hexagonal Al3Zn2NiY3 in P-62m, no. 189 by vdW-DF3-opt2 => average DOS within approximately ±0.2 eV of the Fermi level 0.689 states/eV per atom
orthorhombic Cu4Ag5 (0 1 0) surface in Fmm2, no. 42, 17.6 Å thick film by DFT (PBEsol) => E_vac − E_F 4.46 eV
trigonal Y2CF2 in P-3m1, no. 164 by MS1 => theoretical min. direct gap 1.637 eV
Ca2CuO3 in Immm by DFT (PBEsol) => average DOS within approximately ±0.2 eV of the Fermi level 0.116 states/eV per atom
rhombohedral AuPd6Ba2B in R-3m, no. 166, Pd(Au) (q = 0) defect, 40-site supercell, all Δμ = 0 relative to the elemental phases by PET-OMat-S (machine-learned potential) => defect formation enthalpy ΔH_f 0.58 eV
La2Sc2Sb2P in I4/mmm, (100) surface, 12.0 Å film by r2SCAN+SOC => average DOS within approximately ±0.2 eV of the Fermi level 1.004 states/eV per atom
ScNiF5 in C2/c, neutral Ni-on-Sc antisite, 28-atom cell by DSH (remark: not the ground state; doubtful) => theoretical largest gap near E_F 4.599 eV
monoclinic Sn3Ge4 in C2/m, no. 12 by hybrid DFT (HSE06) (remark: doubtful: it includes the strain energy of another functional's geometry) => formation energy from the elements 0.04 eV/atom
orthorhombic Sr2GeS4 in Fddd, no. 70 by DFT (PBEsol) => electron effective mass 0.61 m_0
monoclinic ZrCu3NaTeSeS2 in Cm, no. 8 by DFT (PBEsol) => S-wave velocity of the polycrystalline material 2.140 km/s, elastic Debye temperature θ_D 255.2 K
orthorhombic Pd4PtNb in Cmmm, no. 65 by hybrid DFT (HSE06) (remark: doubtful: it includes the strain energy of another functional's geometry) => formation energy from the elements -0.51 eV/atom
Ni2SeS3, Te(Se) defect in a sheet, 1 of 6 replaced by DFT (PBEsol) (remark: doubtful) => electron affinity 5.00 eV
MgCuP in F-43m, (110) surface, 4.1 Å film by N12-SX => E_vac − E_VBM 3.69 eV
monoclinic Cr2NbTaHf2N6 in C2, no. 5 by HISS => theoretical energy gap 0.00 eV
tetragonal BaHAt in P4/nmm, no. 129 by hybrid DFT (HSE06) => theoretical min. direct gap 3.495 eV, hole eff. mass (directional harmonic avg.) 0.539 m_0
BaSrF2 in R-3m, (11-20) surface, 11.0 Å film by r2SCAN+SOC => surface energy per unit area 0.41 J/m^2
monoclinic NiMnAc2O6 in C2/m, no. 12, Ge(Mn) defect, 1 of 4 replaced by DFT (PBEsol) => total spin magnetic moment of the cell 17 μ_B, maximum spin magnetic moment on a single atom 2.675 μ_B
Y4ZnSe3 in Pm-3m, neutral Se interstitial, 32-atom cell, from the pure elements by DFT-LDA (remark: doubtful: it includes the strain energy of another functional's geometry) => defect formation enthalpy ΔH_f -0.35 eV
trigonal Cd3BeMg2Te6 in P3m1, no. 156, Te(Be) (q = 0) defect, 48-site supercell, all Δμ = 0 relative to the elemental phases by SCAN+rVV10 (remark: doubtful: it includes the strain energy of another functional's geometry) => defect formation enthalpy ΔH_f 1.30 eV
tetragonal NiPt4V5 (1 0 1) surface in P4/mmm, no. 123, 10.5 Å thick film by DFT (PBEsol) => theoretical energy gap 0.00 eV
cubic PdScMg2 (1 1 0) surface in F-43m, no. 216, 9.4 Å thick film by r2SCAN+rVV10 (remark: doubtful: it includes the strain energy of another functional's geometry) => surface energy per unit area 1.11 J/m^2
EuSeO3Cl in Pnma, neutral Se-on-Cl antisite, 24-atom cell by hybrid DFT (HSE06) => average DOS within approximately ±0.4 eV of the Fermi level 0.008 states/eV per atom, total spin magnetic moment of the cell 23 μ_B, maximum spin magnetic moment on a single atom 5.965 μ_B
NiAl2O4 in Fd-3m by DFT (r2SCAN) (remark: doubtful: this method may have relaxed the cell to another structure than the given one) => average DOS within approximately ±0.4 eV of the Fermi level 0.125 states/eV per atom, maximum spin magnetic moment on a single atom 1.642 μ_B
tetragonal ZnPt3V2 (1 0 1) surface in P4/mmm, no. 123, 10.6 Å thick film by DFT (PBEsol) => average DOS within approximately ±0.2 eV of the Fermi level 0.823 states/eV per atom, spin polarization near the Fermi level 6.57 %, maximum spin magnetic moment on a single atom 0.898 μ_B
cubic In4PtPd3 in Im-3m, no. 229 by DFT (PBEsol) => B_0 144 GPa
tetragonal AgNiTi (1 1 0) surface in I4mm, no. 107, 11.2 Å thick film by DFT (r2SCAN) => surface energy per unit area 1.72 J/m^2
Ba2C2Cl in C2/c by vdW-DF-cx => formation energy from the elements -0.97 eV/atom
fergusonite lutetium niobate by HLE16 => theoretical largest gap near E_F 3.616 eV, theoretical occupied-unoccupied gap 3.616 eV
In4Ga4P3As5 in P3m1, S substituting for P (next to 3 Ga and 1 In), 1 in 9 by SevenNet-l3i5 (machine-learned potential) => substitution energy -0.48 eV
tetragonal InAu4 in I4/m, no. 87 by DFT (PBEsol) (remark: without LO-TO splitting) => highest-frequency Γ mode without LO–TO splitting 133 cm⁻¹
Nb2CrPt9 in P4/mmm, neutral Cr-on-Pt antisite (site 2 of 4), 24-atom cell, from the pure elements by DFT (r2SCAN) => defect formation enthalpy ΔH_f 0.78 eV
orthorhombic Ta2Ge in Pnma, no. 62 by DFT (PBEsol) => cell volume per atom 16.6 Å^3/atom